First-principles data

Q: What does HSE06 give for the (0001) facet of Fr₂RbSb (francium rubidium antimonide) in P6₃/mmc (12.0 Å film)?
A: The electron affinity is 1.58 eV.

Q: What does HISS give for the (001) surface of ScFe4Si2 in P42/mnm (9.3 Å film)?
A: The computed band gap is 0.00 eV.

Task: estimate the SOGGA result for a neutral Si vacancy (Vac_Si) (site 1 of 8) in TiV₂WSi₈ (titanium vanadium tungsten silicide) in P2 (36-atom cell, from the pure elements) (remark: doubtful: it includes the strain energy of another functional's geometry).
Answer: defect formation energy 2.28 eV

Q: What does HSEsol give for the (10-10) facet of La₂Zn₆Ge₃ (lanthanum zinc germanide) in P-62m (19.7 Å film)?
A: The density of states N(E) averaged over approximately E_F ± 0.2 eV is 0.196 states/eV per atom.